First-principles data

compound, symmetry, system, theory, calculated energy gap [eV]
Ta4Nb3W, P4/mmm, -0.8% uniaxial strain along [100], r2SCAN-L, 0.00
monoclinic AgBi2SnTe4, #10, -, DFT-LDA, 0.00